Computed values

We ran r2SCAN+rVV10 on a shorted capacitor of polar (Pca21) Hf0.5Zr0.5O2 (001) between Ti-ended TiN(111) electrodes (8 cation planes thick, ordered alloy, rock-salt TiN strained to fit the film, abrupt single-domain model, polarization counted from cubic fluorite, with Pt in place of the metal of the electrode's first plane at its top interface, polarized away from the top interface, at the interface that the polarization points toward) (remark: not checked against measurements; an electrode reconstructed; the film became distorted at an interface; the film reconstructed here) and found that its areal density of Zr(film)–Ti(electrode) contacts is 13.9 per nm², its minimum d(Zr–Ti) across the interface (film Zr, electrode Ti) is 2.93 Å and its average Zr–Ti contact length (Zr in the film, Ti in the electrode) is 3.40 Å.